Simulation summary

scalar-relativistic r²SCAN predicts that an isolated neutral S–Rb atom pair (lowest state found, head-on (180° c.m. scattering), c.m. energies) (remark: not checked against measurements) has a turning-point distance for a collision energy of 1000 eV of 0.527 Å and a turning-point distance for a collision energy of 3000 eV of 0.3505 Å. DFT (r2SCAN) gives an Ag substitutional in diamond-cubic Ge (space group Fd-3m, #227) (remark: the spin is unsure) a number of unpaired electrons in the +1 charge state of 0.0, a number of unpaired electrons in the 0 charge state of 1, a number of unpaired electrons in the -1 charge state of 0.0, a number of unpaired electrons in the -2 charge state of 1, an on-site magnetic moment of Ag in the 0 charge state, integrated over the PAW sphere of 0.10 μB and an on-site magnetic moment of Ag in the -2 charge state, integrated over the PAW sphere of 0.11 μB. LAK on r²SCAN geometries predicts that a Zn atom (bonded to 5 O; 3.31 Å from the defect) at an O vacancy (charge +2; the missing O was bonded to 1 In and 3 Ga; nearest metals Ga at 2.2 Å, In at 2.3 Å, Ga at 2.5 Å, Ga at 2.6 Å and Ga at 3.0 Å) in amorphous mixed oxide of indium, gallium and zinc in the atomic proportions 1:3:2 (remark: such values missed their lab check; a learned potential made the glass) has a ⁶⁷Zn NMR quadrupolar coupling parameter C_Q of -18.7 MHz. DD-r²SCAN predicts that Zr on Al's site in alpha-Al2O3 (space group R-3c) (in its lowest form at each charge) (remark: not checked against measurements) has an E(1+/0) - E_VBM of 7.21 eV, a d(ET − EV)/dp, +1/0 level of 10 meV/GPa and a pressure coefficient of EC − ε(+1/0) of 40 meV/GPa. DFT (r2SCAN) gives interstitial C at the core of the basal 30° Shockley partial dislocation with C core atoms in SiC (space group P63mc, #186) (4H polytype, Burgers vector 1/3⟨1-100⟩, line along ⟨11-20⟩, glide plane (0001), core structure: glide set, with its core atoms paired along the line, one defect per 12.3 Å of line) a distance from the dislocation core center to the most stable site, q = 0 of 0.7 Å and an excess Voronoi volume, in the undecorated dislocation core, of the lowest-energy site for defect charge 0 of 1.8 %. ωB97M-V//ωB97X-D3(BJ) gives the F⁻ + AsO2 dissociation channel of isolated AsO2F⁻ (remark: not checked against measurements) a fragmentation energy at 0 K of 3.47 eV. B2GP-PLYP-D3(BJ)//ωB97X-D3(BJ) predicts that the gas-phase ion-pair formation e⁻ + AcOtBu → OtBu⁻ + CH3CO⁺ + e⁻ (parent molecule: tert-butyl acetate) (remark: not checked against measurements) has a 0 K thermochemical threshold energy of 9.26 eV. HSE06 (relaxed in HSE06) + transition-state theory with r²SCAN prefactors predicts that an interstitial H2 molecule in amorphous InGaZnO4 of low density (5.24 g/cm³) (mean over sites beside voids) (remark: a learned potential made the glass; not checked against measurements) has a log10 of the per-second rate of H2 relocation over the lowest barrier, 0 charge state, 100 °C of -2.0, a log10 of the per-second rate of H2 relocation over the lowest barrier, 0 charge state, 250 °C of 1.8 and a log10 of the per-second rate of H2 relocation over the lowest barrier, 0 charge state, 400 °C of 4.0.